Calculated properties

CaSiN<sub>2</sub> (space group #14) | r2SCAN meta-GGA | bulk modulus B<sub>0</sub>: 121 GPa
C<sub>8</sub>H<sub>18</sub>Cl<sub>2</sub>Cu<sub>2</sub>S<sub>2</sub> (space group #14) | r²SCAN+rVV10 | C<sub>11</sub>: 33.9 GPa | C<sub>12</sub>: 17.5 GPa | C<sub>13</sub>: 25.2 GPa | C<sub>22</sub>: 47.5 GPa | C<sub>23</sub>: 23.7 GPa | C<sub>33</sub>: 44.9 GPa